DFT results

According to HISS+SOC, a (110) slab of tetragonal TaN in #109 (thickness t = 9.2 Å) has a computed min. direct gap of 0.956 eV. According to MACE-MPA-0 (machine-learned potential), Zn2VO4 in Fd-3m has a mean atomic volume of 11.1 Å³ per atom. According to HSE06, ZrCuAl2 in C2/m has a near-Fermi-level density of states (DOS, window half-width ≈ 0.4 eV) of 0.234 states/eV per atom. According to PBEsol, Cu substituting for Li (site 2 of 2) in hexagonal LiO in #194 (x_Cu = 6.25%) (remark: doubtful: the moment doesn't fit the electron count, so bands are partly filled on this k-mesh) has a net spin magnetization integrated over the cell of 1.232 μB and a maximum local spin moment of 0.188 μB. At the PBEsol+D3(BJ) level, a 2D sheet of monoclinic Sb₆Se₄Te₅ in #12 (1-layer slab) (remark: doubtful: it includes the strain energy of another functional's geometry) shows an E_f of -0.03 eV atom⁻¹. According to N12, a neutral missing Cu atom (site 2 of 3) in orthorhombic NiCu₅Al₆ in #65 (36-site supercell) has a near-Fermi-level density of states (DOS, window half-width ≈ 0.4 eV) of 0.206 states/eV per atom. At the HSE06 level, the (100) surface of HfIrGe in Pnma (6.5 Å film) shows a work function Φ of 3.08 eV. According to HISS+SOC, a (010) slab of monoclinic Rb₄Au₂O in #12 (thickness t = 10.8 Å) has an electron affinity (EA) of 1.71 eV. According to CAM-B3LYP, a neutral Zn vacancy (site 2 of 2) in CdZnO2 in R3m (32-atom cell) has a computed gap between the highest occupied and lowest unoccupied levels of 1.173 eV, a net spin magnetization integrated over the cell of 2 μB and a maximum local spin moment of 0.539 μB. According to PBEsol, a neutral C-on-Si antisite defect (site 11 of 11) in monoclinic Ge₄Si₁₁C in #8 (32-site supercell) has a near-Fermi-level density of states (DOS, window half-width ≈ 0.4 eV) of 0.073 states/eV per atom. According to PBEsol, Cu4Ge2Se5S in P1 has an alloy formation enthalpy from the Cc parent compounds Cu₂GeSe₃ and Cu₂GeS₃ of 9.908 meV per atom. According to LDA, In substituting for Te in hexagonal GaTe (sublattice concentration 1/16) has a computed gap between the highest occupied and lowest unoccupied levels of 0.000 eV. According to HSE06, I substituting for Te in trigonal Ni₂AgTe₃ in #164 (sublattice concentration 1/18) (remark: doubtful: it includes the strain energy of another functional's geometry) has a ΔE_sub of 0.19 eV. According to SevenNet-0 (machine-learned potential), orthorhombic Y₂IrNiAl in #44 has an E_f of -0.77 eV atom⁻¹. At the HSE06 level, B2 PtAl in Pm-3m shows a near-Fermi-level density of states (DOS, window half-width ≈ 0.4 eV) of 0.267 states/eV per atom. According to LDA, P substituting for Si (site 3 of 6) in monoclinic ordered Sn₀.₃Ge₀.₁Si₀.₆ in #8 (sublattice concentration 1/18) (remark: doubtful) has a net spin magnetization integrated over the cell of 0.133 μB and a maximum local spin moment of 0.030 μB.